DFT results

| Compound | Space group | Case | Theory | Remark | Result |
|---|---|---|---|---|---|
| Sc₀.₂₅Y₀.₇₅VO₄ | I4₁/amd | random solid solution | DFT (r2SCAN) | - | energy of mixing 6.2 meV atom⁻¹; alloy interaction parameter 0.200 eV per shared site; D_calc 4.14 g/cm³; excess volume relative to Vegard's law 0.1 % |
| Sr₂In₂O₅ | C2/m | H at an interstitial site (Hᵢ), in the growth that favours it most | r2SCAN with HSE06 band edges | - | defect formation energy E^f for a mid-gap Fermi level -0.03 eV |
| MgSe₂O₅ | Pbcn | Cu at the Mg position (Cu_{Mg}) | r2SCAN with HSE06 band edges | further charges may be stable | unpaired electron count at charge +1 2; unpaired electron count at charge 0 1; unpaired electron count at charge -1 0.00 |
| RbMgCl3 | P63/mmc | (10-10) surface, ending in Rb2Cl2 over 2 Cl, from the bulk band edges | hybrid DFT (HSE06) | - | E_vac − E_CBM 0.73 eV |
| Cu₂Al₂Te₃Se | C2 | F at the Se position (F_{Se}) | r2SCAN+rVV10 with HSE06 band edges | - | charge-state transition level (-1/+1) referenced to the VBM 1.23 eV; charge-state transition level (-1/+1) under the CBM 0.82 eV |
| CaSi₃ | I4/mmm | (101) surface, 2 Si termination above Ca | DFT (r2SCAN) | - | E_vac − EF 4.38 eV |
| Li₂Mg₂P₃O₉N | P2₁3 | Cl at the O position (Cl_{O}), site 12b at 0.01 0.89 0.21, in equilibrium with the phases into which the crystal would decompose | r2SCAN with HSE06 band edges | - | defect formation energy of the +1 charge state for EF at the valence band edge -1.75 eV; defect formation energy of the 0 charge state for EF at the valence band edge 2.81 eV; defect formation energy of the -1 charge state for EF at the valence band edge 7.02 eV |
| rock-salt VN | Fm-3m | (111) surface, ending in half a plane of V over N | DFT (r2SCAN) | - | surface formation energy 2.33 J/m² |